DFT results

The etch step (*Ge)2(*SiCl)SiCl → the surface without it + SiCl2(g) (SiCl2 leaving, with its neighbour's Cl; Ge in place of two of the site's Si neighbours) on Si(100) 2×1 with both atoms of every dimer bearing one Cl (surface unit cell of 1.18 nm²) was studied in r²SCAN+rVV10 (remark: the saddle may be that of another motion), where its ZPE correction to E_a equals -0.10 eV. Within RPBE on rescaled r²SCAN geometries, a free-standing 0.68 nm thick (110) film of Ir [Fm-3m, no. 225] (5 atomic planes, ordered array of 9.5 F adatoms per nm² on the upper surface) (remark: not checked against measurements) is found to have an adsorption energy per F atom relative to ½ F2 (negative = bound, no ZPE) of -2.60 eV. Bis(cyclopentadienyl)dihydridomolybdenum adsorbed on a full inhibitor layer of bis(dimethylamino)dimethylsilane (bound by SiMe2(NMe2)2 → SiC4H12N* + C2H6N*; 1.1 per nm²), less one molecule per cell, on clean TiN (100) facet (10 Pa gas pressure, 1.78 nm² cell) was studied in transition-state theory on r²SCAN+rVV10 (remark: not checked against measurements; with estimated vibrations), where its common logarithm of the fraction of sites occupied by the intact molecule at equilibrium at 250 °C, disregarding reactions equals 0.0. Within HSE06 ΔSCF on r²SCAN+rVV10 geometries, a W atom (in F5W; bonded to 5 F, and to 2 O of the surface) of reacted WF6 (split into F5W (on Hf and O) and F (on Hf)) on bare, unpassivated (-111) surface of the monoclinic polymorph of HfO2 (surface coverage 0.76 nm⁻²) (remark: its lab check passed, but had no case like this; its calibration, in a metal, may not carry over; other products may be lower; less sure, as electrons probably drifted into a level that the hole pulls down; functionals disagree widely; less sure for a transition metal in a compound) is found to have a BE(W 4f7/2) relative to E_vac of the surface prior to adsorption (single-line experimental calibration) of 42.46 eV. The reaction AlBr* + F* + HBr(g) → AlBr2* + HF(g) at a top Al atom (originally bonded to 2 O and 2 F) on am-Al2O3 with 7.2 F per nm² of surface (surface unit cell of 1.11 nm²) was studied in HSE06-D3(BJ)//r²SCAN+rVV10 (remark: not checked against measurements; a state may be metastable; one patch of a glass that a learned potential made; the surface is metastable, as it has a lower form), where its ligand-uptake reaction energy equals 0.17 eV. Within LAK on r²SCAN geometries, an In atom (bonded to 5 O; 3.75 Å from the defect) at interstitial H (charge +1; as a hydroxyl; nearest metals Zn at 2.3 Å, Zn at 2.5 Å, In at 2.7 Å, Zn at 2.7 Å and In at 2.9 Å) in amorphous In-Zn-O with In:Zn = 1:1 (remark: such values missed their lab check, which had only other elements; a learned potential made the glass; includes a lasting rearrangement of the glass) is found to have a ¹¹⁵In C_Q of 248 MHz. Within rev-vdW-DF2, SiBr4 adsorbed on Si-terminated TiSi(210) (axes b < c < a) is found to have a ΔE_ZPE upon adsorption of 0.01 eV, a Bader charge on the adsorbate (net) of -0.15 e, an adsorbate-induced work function change, one adsorbate per 0.97 nm² of -0.35 eV and an ω_max of the adsorbate (harmonic) of 462 cm-1. ZrCu2Cd [Fm-3m, no. 225] (DFT-r2SCAN optimised crystal structure) was studied in PBEsol + Boltzmann transport with a constant mean free path (remark: the same calculation in r2SCAN missed its lab check), where its apparent carrier concentration from the magnitude of the mean Hall coefficient at 295 K equals 1.69 ×10²² cm⁻³ and its carrier Hall mobility normalised to a mean free path of 1 nm at 295 K equals 2.33 cm²/Vs. Within ωB97M-V/SMD//B3LYP-D4, TS1 for Si-O cleavage of Si(OSiH3)2(OCH3)-OSiH3 (SiO2 cluster model) by aqueous F⁻ (3 further explicit waters, etchant at 1 mol/L, associative path; at this point: Si-F forms) is found to have a Wiberg bond order (WBO) of the silicon–oxygen bond to the leaving group of 0.70, an IAO charge on the central Si atom of 1.90 e, a net atomic charge of the leaving O from IAO population analysis of -1.00 e and a Wiberg bond index of the forming Si–F bond of 0.15. Within r2SCAN, an O atom (bonded to 1 In and 3 Zn; 3.07 Å from the defect) at an O vacancy holding one H (charge -1; as H on metal; the missing O was bonded to 1 In, 1 Ga and 2 Zn; nearest metals Ga at 1.5 Å, In at 1.9 Å, Zn at 2.2 Å, In at 3.0 Å and In at 3.6 Å) in amorphous indium gallium zinc oxide with an atomic ratio of In:Ga:Zn = 2:1:2 (remark: such values missed their lab check; a learned potential made the glass; metals trap two of the electrons, and in HSE06 such forms are almost never as stable as charge +1) is found to have a ¹⁷O NMR quadrupolar coupling parameter C_Q of -1.54 MHz and an EFG asymmetry parameter η of 0.67. Within LAK on r²SCAN geometries, an H atom (neighbours Ga at 1.62 Å (which has 3 O), In at 2.29 Å (5 O); nearest O at 2.75 and 2.79 Å) at an O vacancy holding two H (charge +2; as one H on metal and a hydroxyl; the missing O was bonded to 2 In and 1 Ga; nearest metals Ga at 1.8 Å, In at 2.3 Å, In at 2.4 Å, Ga at 3.2 Å and In at 3.4 Å) in low-density non-crystalline InGaZnO4 (mass density 5.24 g/cm³) (remark: such values missed their lab check, which had only other elements; a learned potential made the glass) is found to have a quadrupolar coupling C_Q(²H) of 0.068 MHz and an EFG asymmetry parameter η of 0.06. the aqueous oxidation of the Ge-Ge bond of Ge(GeH3)2(OH)-GeH3 (a cluster model of germanium) by H2O2 (3 further explicit waters, etchant at 1 mol/L, one-step oxidation) was studied in r²SCAN-D4/SMD//B3LYP-D4 (remark: this method missed its lab check), where its ΔG_RC relative to isolated reactants (T = 25 °C) equals 16.4 kJ mol⁻¹, its Gibbs energy of the transition state relative to the separated reactants (2 Ge-O bonds form, Ge-Ge breaks, O-O breaks and 2 H transfers, 25 °C) equals 89.8 kJ/mol and its ΔG of the product complex vs. separated reactants (25 °C) equals -348.2 kJ mol⁻¹. the reaction CNH2* → CNH* + H* on Al/Co-terminated CoAl(110) was studied in r²SCAN+rVV10//rev-vdW-DF2 (remark: the same calculation in rev-vdW-DF2 missed its lab check; the slab's lower magnetic state isn't used), where its reaction barrier measured from the adsorbed reactant equals 1.40 eV. gaseous Si(NHSiMe3)⁻ (triplet, anion of: (trimethylsilylamido)silicon) was studied in ωB97X-D3(BJ) (remark: a ground state's spin is unsure), where its distance between the central Si atom and a coordinating N atom equals 1.829 Å. La:Hf0.5Zr0.5O2, monoclinic P21/c, with La on 6.25% of cation sites, compensating V_O on 1.56% and uncompensated V_O on 1.56% of O sites (0 GPa, Hf15Zr15La2O62 quasirandom supercell, single configuration) was studied in LDA (remark: not checked against measurements), where its pseudocubic short-axis length equals 5.075 Å, its intermediate axis length of the pseudocubic unit cell equals 5.192 Å and its maximum pseudocubic lattice parameter equals 5.232 Å. A C atom (in CHO2; bonded to H and 2 O) of reacted HCOOH (split into CHO2 (on Zr) and H (on O)) on monoclinic ZrO2(-111) hydroxylated to 4.5 bridged OH groups/nm² (surface coverage 0.75 nm⁻²) was studied in r²SCAN ΔSCF on r²SCAN+rVV10 geometries (remark: its lab check passed, but had no case like this; other products may be lower; less sure, as electrons probably drifted into a level that the hole pulls down), where its BE(C 1s) relative to E_vac of the surface prior to adsorption (single-line experimental calibration) equals 293.58 eV.